Simulation summary

- amorphous InGaZnO4 (cooled at 3 K/ps), O atom (of a hydroxyl; neighbours In at 2.13 Å (which has 6 O), Zn at 2.29 Å (5 O), In at 2.35 Å (6 O); H at 1.002 Å; 1.0 Å from the defect) at interstitial H (charge -1; as a hydroxyl; nearest metals Ga at 2.4 Å, Zn at 2.6 Å, Ga at 2.6 Å, In at 2.7 Å and In at 2.9 Å): LAK ΔSCF on r2SCAN geometries (remark: a learned potential made the glass; metals trap two of the electrons, and in HSE06 such forms are almost never as stable as charge +1; includes a lasting rearrangement of the glass; without the cell's charged background, about 0.2 eV higher per unit of positive charge) core-level O 1s binding-energy shift (relative to its element's mean in the defect-free film) 0.48 eV
- the gas-phase ion-pair formation e⁻ + Me2NNH2 → NMe2⁺ + NH2⁻ + e⁻, parent molecule: 1,1-dimethylhydrazine: CCSD(T)//ωB97X-D3(BJ) (remark: not checked against measurements; a ground state's spin is unsure; the ion is taken intact, though it has a lower isomer) thermochemical threshold energy at 0 K 10.80 eV
- amorphous phase of In-Ga-Zn-O with 1:3:2 cation stoichiometry, Zn atom (neighbours O at 1.94, 2.04 and 2.07 Å; H at 1.66 Å; nearest metal Ga at 2.83 Å; 1.66 Å from the defect) at an O vacancy holding one H (charge +1; as H on metal; the missing O was bonded to 1 In, 1 Ga and 1 Zn; nearest metals Zn at 1.8 Å, In at 2.2 Å, Ga at 2.7 Å, Zn at 3.3 Å and Zn at 3.7 Å): r2SCAN meta-GGA (remark: such values missed their lab check; a learned potential made the glass) quadrupole coupling C_Q of ⁶⁷Zn 20.4 MHz, field-gradient asymmetry η 0.30
- the gas-phase dissociative electron attachment e⁻ + nOctSH → CH3CH2CH2CH2CH2CH2CH2CH2⁻ + SH, parent molecule: 1-octanethiol: ωB97M-V//ωB97X-D3(BJ) (remark: not checked against measurements) thermochemical threshold energy at 0 K 3.15 eV